First-principles data

formula & space group & case & functional & computed lowest direct bandgap [eV] \\
\hline
tetragonal ZnAlBO$_{4}$ & I$\bar{4}$ & (001) biaxial strain, ε = -0.8% & r2SCAN+D4 & 5.175 \\